With hybrid DFT (HSE06), we obtain for Er on C's site in 4H-SiC (on the 2a site with 4 Si neighbours at a mean 1.89 Å) (remark: the host's gap may be too narrow; not checked against measurements; 4f levels left out) an ε(+4/+3) − Ev of 0.49 eV, an Ec − ε(+4/+3) of 2.65 eV, an ε(+3/+2) − Ev of 1.19 eV, an Ec − ε(+3/+2) of 1.95 eV, an ε(+2/+1) − Ev of 1.94 eV and an Ec − ε(+2/+1) of 1.20 eV.
Calculations on an O vacancy holding one H (charge 0; as H on metal; the missing O was bonded to 3 In; nearest metals In at 1.7 Å, Zn at 2.4 Å, In at 2.5 Å, Zn at 2.5 Å and Zn at 3.2 Å) in amorphous indium zinc oxide with an atomic In:Zn ratio of 2:1 with DFT (r2SCAN) (remark: not checked against measurements; a learned potential made the glass; the structure isn't a minimum in HSE06; it may ionize in a larger cell; this form is never the stable one in HSE06) yield an rms width of the whole ESR spectrum from In, Ga and H hyperfine coupling of 346.0 mT, a standard deviation of the full EPR spectrum due to In, Ga and H hyperfine splittings excluding the largest-contributing nucleus of 16.2 mT and a spin-density participation ratio normalised to a cell of about 170 atoms of 0.040.